Computed values

compound  space group  functional  result  experiment
triclinic C16H13BrO  P-1, #2  DFT (r2SCAN)  electronic band gap at the r2SCAN level without SOC 2.52 eV  -
trigonal NaBiCoCl6  P-31c, #163  r2SCAN+U+rVV10  total magnetic moment per atom 0.00 μB per atom  -
triclinic C18H12O4S4  P-1, #2  r2SCAN+rVV10  electron band mass 2.90 m0  -
monoclinic Ti4Ta4Mo3  C2/m, #12  DFT (r2SCAN)  interband contribution to ε_2 at 3 eV 20; interband contribution to ε_2 at 5 eV 15  -
MnRhZn4  Immm  DFT (r2SCAN)  electric field gradient V_zz at Mn -7.80 ×10²¹ V/m²; Mn-site field-gradient asymmetry parameter 0.45; Mn quadrupolar coupling magnitude 62.2 MHz; highest NQR transition frequency for Mn 18.0 MHz; electric field gradient V_zz at Rh -3.58 ×10²¹ V/m²; Rh-site field-gradient asymmetry parameter 0.83  -
rhombohedral bismuth selenide (Bi2Se3)  R-3c, #167  r2SCAN+rVV10 shifted to the HSE06 gap  n(0) 3.90; electronic part of the relative permittivity (ε_el) 15.2; RI at 589 nm 5.62; zero-frequency electronic birefringence Δn(0) 0.026; Δn at 589 nm 0.493; direct-transition absorption onset at α = 1 × 10⁴ cm⁻¹ 1.39 eV  Bi2Se3 (R-3m): electronic permittivity 29 (in the basal plane)
tetragonal Rb5Nb3OF18  I4cm, #108  DFT (r2SCAN)  electron DOS mass m_de 8.2 m0; N_c at room temperature 5.9e+20 cm^-3; energy difference between the first and second conduction bands 0.00 eV; m*_DOS,h 21 m0; effective density of states at the valence band edge at room temperature 2.5e+21 cm^-3; energy separation ΔE to the next valence band 0.00 eV  -
monoclinic La7Sn3  C2/m, #12  DFT (r2SCAN)  calculated band gap 0.00 eV  -
SrCoOSe  P63mc  DFT (r2SCAN)  d_NN(Co–O) 1.84 Å; d_NN(Sr–O) 2.43 Å; d_NN(Co–Se) 2.46 Å  -
trigonal BaBiAtO6  P312, #149  DFT (r2SCAN)  hole effective mass m_h* in the (001) plane 5.0 m0; c-axis hole mass m_h,c 36 m0  -
cubic Co5FeS8  F-43m, #216  DFT (r2SCAN)  shear modulus G 54.2 GPa; E 139 GPa; Poisson's ratio ν 0.28; mass density 4.73 g/cm³; bulk modulus −V(∂P/∂V) 106 GPa; universal anisotropy index A^U 0.12  -
triclinic C18H17FO2S  P-1, #2  r2SCAN+rVV10  electron band mass 8.30 m0  -